Calculated properties

When WNb7IrTi7La8O48 (P1, No. 1) is calculated with r2SCANh, the bandgap calculated with spin–orbit coupling (SOC) is 1.68 eV.

We ran HSE06 on Ga27As26N (P1, No. 1) and found that its bandgap calculated with spin–orbit coupling (SOC) is 0.96 eV.

We ran HSE06 on Ta7RuGd8O32 (C2, No. 5) and found that its bandgap calculated with spin–orbit coupling (SOC) is 2.72 eV.

When PbCa12O13 (I4/m, No. 87) is calculated with HSE06, the bandgap calculated with spin–orbit coupling (SOC) is 2.76 eV, the mass density is 4.05 g cm⁻³ and the energy relative to the most stable decomposition products is 32 meV atom⁻¹.

When NiBe32Te32 (R3m, No. 160) is calculated with HSE06, the bandgap calculated with spin–orbit coupling (SOC) is 1.89 eV.

We ran HSE06 on Be3Hg2Cu2SiTe8 (C2, No. 5) and found that its bandgap calculated with spin–orbit coupling (SOC) is 0.41 eV.

When Zr16Pb15TeO48 (Cm, No. 8) is calculated with HSE06, the bandgap calculated with spin–orbit coupling (SOC) is 2.12 eV, the mass density is 7.85 g cm⁻³ and the energy relative to the most stable decomposition products is 70 meV atom⁻¹.

We ran HSE06 on Gd16Si7O40As (P1, No. 1) and found that its bandgap calculated with spin–orbit coupling (SOC) is 2.26 eV.

We ran r2SCANh on Be24Zn7SiTe32 (P-43m, No. 215) and found that its bandgap calculated with spin–orbit coupling (SOC) is 1.32 eV, its mass density is 5.13 g cm⁻³ and its energy relative to the most stable decomposition products is 57 meV atom⁻¹.

When Ga4Mg7PbAg4Se16 (P-4, No. 81) is calculated with HSEsol, the bandgap calculated with spin–orbit coupling (SOC) is 1.21 eV, the mass density is 4.74 g cm⁻³ and the energy relative to the most stable decomposition products is 47 meV atom⁻¹.

When Dy9Pr6H4O15F11 (Cm, No. 8) is calculated with HSE06 (remark: 4f levels left out), the bandgap calculated with spin–orbit coupling (SOC) is 5.33 eV.

We ran HSE06 on Te16O33 (P1, No. 1) and found that its bandgap calculated with spin–orbit coupling (SOC) is 4.06 eV.